{"formula": "Ge13Se3", "sg": "Cmcm, No. 63", "case": "temperature: 300", "xc": "Boltzmann equation in r2SCAN", "remark": "without scattering by electrons", "BTE-calculated mean phonon thermal conductivity κph at room temperature using the r²SCAN functional [W/m-K]": 5.90}